Simulation summary

Formula, Space group, Theory, Remark, Result
rhombohedral BiI3, R-3, r2SCAN with spin–orbit coupling, -, undoped conductivity over relaxation time (900 K) 0.0011 ×10¹⁸ per Ω m s
Ag2CdSiTeS3, Cm, r²SCAN, signs depend on the cell's orientation, ions' part of the Pockels coefficient (r51) -1.18 pm/V; ions' part of the Pockels coefficient (r13) -0.98 pm/V; ions' part of the Pockels coefficient (r42) 1.67 pm/V; ions' part of the Pockels coefficient (r53) 0.08 pm/V; ions' part of the Pockels coefficient (r11) -0.22 pm/V; ions' part of the Pockels coefficient (r31) 0.31 pm/V
BaGd2O4, Pnma, r²SCAN, -, compliances at 0 K (S11) 7.43 1/TPa; compliances at 0 K (S22) 5.13 1/TPa; compliances at 0 K (S33) 6.87 1/TPa; compliances at 0 K (S12) -1.38 1/TPa; compliances at 0 K (S13) -2.16 1/TPa; compliances at 0 K (S23) -1.76 1/TPa
brannerite-type CuV2O6, C2/m, HSE06, -, electronic permittivity 5.14; refractive index 2.27; birefringence 0.190; reflectance below the gap 0.150; electronic polarisability 13.7 Å³ per formula unit